{"formula": "TlCePdSe3", "sg": "P21/m, No. 11", "xc": "r2SCAN+rVV10", "interband contribution to ε2 at 0.5 eV": 5.2, "interband contribution to ε2 at 0.75 eV": 7.1, "interband contribution to ε2 at 1 eV": 6.5, "interband contribution to ε2 at 1.25 eV": 6.7, "interband contribution to ε2 at 1.5 eV": 7.5, "interband contribution to ε2 at 2 eV": 7.4}
{"formula": "MgIr3Si7", "sg": "R-3c, No. 167", "xc": "r2SCAN", "enthalpy of formation [eV/atom]": -0.53}